V7Co [Im-3m, cubic] | r²SCAN | mass per unit volume: 6.74 g/cm3 | decomposition energy (negative if stable): 23 meV per atom | cohesive energy (E_coh): 4.74 eV/atom | density of states at the Fermi level: 1.05 per eV per atom
Ti4SiC2 [Cmcm, orthorhombic] | r²SCAN | modulus of elasticity in shear: 106 GPa | modulus of elasticity: 262 GPa
hcp Ag [P63/mmc], (0001) surface | r²SCAN | vacuum work function: 4.36 eV; vs observed: Ag (phase not stated): work function = 4.5 eV (W0 in W = W0 + alpha T, extrapolated to 0 K, thermionic emission)
Ca9Fe2N8 [C2/m, monoclinic] | r²SCAN | theoretical minimum vertical gap between the valence and conduction bands: 0.26 eV
MgPt3O6 [Cmmm, orthorhombic] | r²SCAN | V/N: 11.2 Å3/atom
MnTi2S6 [C2/m, monoclinic] | Meep, on r2SCAN with the gap of HSE06 | wire-grid polarizer extinction ratio at 365 nm: 16.9 dB | 365 nm transmittance as a wire-grid polarizer: 70 %
Cu5Si [P-62m] | anisotropic Eliashberg theory in r2SCAN | superconducting transition temperature from anisotropic Eliashberg theory in r2SCAN, including any correction for spin-orbit coupling: 0.0 K
Ag2CdSnTe4 [I-4], temperature: 900, bands: hse06, carriers: electrons, doping: 19 | strained cells' stresses (r2SCAN) | longitudinal modulus C_L as entered in AMSET: 59 GPa
Ca3IrO6 [R-3, rhombohedral] | r²SCAN | formation energy from the elements: -2.38 eV/atom
silver gallium germanium sulfide (AgGaGeS4) [I-4, tetragonal] | strained cells' stresses (r2SCAN) | longitudinal modulus C_L as entered in AMSET: 65 GPa
KZnScTe3 [Cmcm, orthorhombic], (011) face | r²SCAN | surface formation energy: 0.30 J/m2
Ba2Nb2O7 [P-1, triclinic] | HSE06 | theoretical band gap: 6.03 eV
CrMn4Co10Ga5 [R-3m, rhombohedral] | r²SCAN | bulk modulus B: 189 GPa
Nb5N6 [P63/mcm, hexagonal] | r²SCAN | ρ_ph(300 K) along the best-conducting direction (r2SCAN, SOC-corrected where applicable): 142.91 micro-ohm cm
Ga4SbP3 [P-43m], (100) surface | r²SCAN | surface formation energy: 0.91 J/m2
MgScO(BO3) [Pnma] | r²SCAN | electronic dielectric constant: 3.28 | lowest optical phonon frequency ω_opt(Γ): 102 cm^-1 | highest Γ-point phonon frequency including LO–TO splitting: 1428 cm^-1